Calculated properties

Compound & Symmetry & Functional & Mean atomic volume [Å³ per atom] \\
\hline
Ga$_{3}$InP$_{4}$ & P$\bar{4}$m2 & GFN1-xTB (tight binding) & 23 \\